First-principles data

| Formula | Symmetry | Case | Functional | Volume per atom [Å³/atom] |
|---|---|---|---|---|
| AlCo3Nb2 | P4/mmm | - | DFT (PBEsol) | 12.8 |
| Al7CaMgSr | P-4m2 | pressure: 6 GPa | DFT (r2SCAN) | 20.3 |